{"compound": "BiSbTe3", "system": "Si on the Sb site in a sheet, 14.3% Si-doped, at an in-plane biaxial strain of +0.8%", "method": "DFT (PBE)", "electron affinity χ [eV]": 4.8}
{"compound": "triclinic ordered MgH2Mo0.5W0.5O5", "space_group": "P1", "method": "MACE-MPA-0 (machine-learned potential)", "isotropic aggregate VS [km s⁻¹]": 2.739, "Debye temperature from elastic constants [K]": 391.1}
{"compound": "trigonal GeSSe", "space_group": "P3m1", "method": "PBE+D3(BJ)", "softest optical mode frequency at q = 0 (negative if unstable) [cm⁻¹]": 151.4}
{"compound": "willemite-II Si3N4", "space_group": "I-43d", "system": "O substituting for N, 12.5% O", "method": "DFT (PBE)", "unit-cell edge length a [angstrom]": 6.529, "mean dopant–neighbour distance over the 3 closest atoms [angstrom]": 1.828, "change in average atomic volume [%]": 1.886}
{"compound": "rhombohedral GaS", "space_group": "R-3m", "system": "atomically thin sheet, 1 monolayer", "method": "SevenNet-0+D3(BJ) (machine-learned potential)", "cleavage energy [J m-2]": 0.3}
{"compound": "PdSi", "space_group": "P4/nmm", "system": "(100) surface, 13.6 Å film", "method": "SevenNet-0 (machine-learned potential)", "surface energy γ [J m-2]": 0.8}
{"compound": "lithium niobate-type TiFeO3", "method": "DFT (PBE)", "theoretical maximum gap around the Fermi energy [eV]": 0.864, "theoretical energy gap between occupied and unoccupied states [eV]": 0.024}
{"compound": "rhombohedral ordered Na0.5Li0.5NbO3", "space_group": "R3", "method": "hybrid DFT (HSE06)", "remark": "doubtful: it includes the strain energy of another functional's geometry", "formation energy referenced to the R-3 phases of NaNbO3 and LiNbO3 [meV atom⁻¹]": 9.808}
{"compound": "CrF3", "space_group": "R-3c", "method": "DFT (r2SCAN)", "average volume per atom [A^3/atom]": 11}
{"compound": "(11-20)-oriented hexagonal TaP surface", "space_group": "P-6m2", "system": "thickness t = 8.2 Å", "method": "DFT (r2SCAN)", "vacuum work function [eV]": 4.1}
{"compound": "orthorhombic ordered Sn0.5Ge0.5O2", "space_group": "Cmmm", "system": "neutral F interstitial, 24-atom supercell", "method": "DFT (PBEsol)", "net spin magnetization integrated over the cell [Bohr magnetons]": 1, "largest local spin magnetic moment μ_spin [Bohr magnetons]": 0.579}
{"compound": "tetragonal Ru3Ag", "space_group": "P4/mmm", "method": "MACE-MPA-0 (machine-learned potential)", "formation enthalpy [eV per atom]": 0.4}
{"compound": "alpha-LiMgP", "experiment": "a = 6.003 Å (MgAgAs type)", "method": "DFT (r2SCAN)", "unit-cell edge length a [angstrom]": 5.976}
{"compound": "SnGeSb4Te8", "system": "sheet", "method": "DFT (PBEsol)", "remark": "doubtful", "VBM depth below vacuum [eV]": 4.5}
{"compound": "orthorhombic Rb2CaSnCl5Br", "space_group": "Amm2", "method": "DFT (PBEsol)", "formation enthalpy [eV per atom]": -1.8}
{"compound": "(010)-oriented orthorhombic CoNiGeSi surface", "space_group": "Pmc21", "system": "thickness t = 11.5 Å", "method": "DFT (PBE)", "theoretical E_gap [eV]": 0.0}
{"compound": "orthorhombic ordered Si0.5Ge0.5O2", "space_group": "C2221", "method": "PBE+D3(BJ)", "average volume per atom [A^3/atom]": 14}
{"compound": "SnAl2", "space_group": "P6222", "system": "(11-20) surface, 11.2 Å film", "method": "r2SCAN+SOC", "vacuum work function [eV]": 4.2}
{"compound": "orthorhombic CsCNS", "space_group": "Pnma", "system": "B on the C site, 1 in every 8 substituted", "method": "PW91", "net spin magnetization integrated over the cell [Bohr magnetons]": 1, "largest local spin magnetic moment μ_spin [Bohr magnetons]": 0.520}
{"compound": "Janus SnSSe", "space_group": "P3m1", "method": "r2SCAN+rVV10", "remark": "doubtful: it includes the strain energy of another functional's geometry", "formation enthalpy [eV per atom]": -0.5}
{"compound": "monoclinic Sn2Ge3CSi4", "space_group": "Cm", "method": "MACE-MPA-0 (machine-learned potential)", "isotropic aggregate VS [km s⁻¹]": 2.518, "Debye temperature from elastic constants [K]": 302.7}
{"compound": "orthorhombic ordered Pb2Hf0.5Zr0.5SnO6", "space_group": "Amm2", "method": "HSEsol", "theoretical E_gap [eV]": 3.4}
{"compound": "orthorhombic SnHfO4", "space_group": "Cmmm", "method": "DFT (r2SCAN)", "unit-cell edge length a [angstrom]": 6.768, "b [angstrom]": 6.819, "unit cell dimension c [angstrom]": 3.197}
{"compound": "triclinic Si2GeN4", "space_group": "P1", "system": "neutral vacancy on the N sublattice (site 6 of 16), supercell size: 28 atoms, reference: pure elements", "method": "LAK", "remark": "doubtful: it includes the strain energy of another functional's geometry", "E_f [eV]": 6.1}